| formula | space group | method | r2SCAN gap with the coupling [eV] |
|---|---|---|---|
| Ag2TlKI4 | I222, orthorhombic | r2SCAN with spin–orbit coupling | 2.12 |